Simulation summary

We ran SG4 on PtPd6 (space group C2/m, monoclinic) and found that its atomic volume is 14.6 Å³/atom.